First-principles data

1. YCuGa₂Al₄ (P4/mmm, No. 123): DFT-PBEsol electrical resistivity at 300 K 30.2 μΩ·cm
2. TiNiSn (P63/mmc): r2SCAN-L electronic density of states near the Fermi level (within about 0.2 eV) 0.940 states/eV per atom